Computed values

Within r2SCANh, CuZn₂AlTe₄ [I4̄2m] is found to have a calculated E_g^dir of 2.25 eV, a calculated band gap including spin-orbit coupling of 2.05 eV, a ρ of 5.44 g cm⁻³ and a decomposition energy ΔE_d (compound minus competing phases) of 0 meV per atom.
TlIn₅S₇ [P2₁/m] was studied in r2SCAN's bands fitted to HSE06's (with spin-orbit coupling), where its HSE06+SOC band gap of the bands used equals 1.22 eV.